First-principles data

Al$_{4}$MnTi$_{3}$Y$_{2}$C$_{2}$ (space group #69) by GGA-PBEsol (remark: not the ground state) => bulk modulus 113 GPa
SnMo$_{4}$PN$_{2}$ (space group #187) by GGA-PBEsol => calculated band gap 0.00 eV
ZnAg$_{5}$ (space group #187) by PET-MAD-S 1.6 (machine-learned potential) (remark: without LO-TO splitting) => highest zone-center phonon 179 cm⁻¹
In$_{4}$BN$_{4}$Sb (space group #160), at 3 GPa by MACE-MPA-0 (machine-learned potential) => volume 16.7 Å³ per atom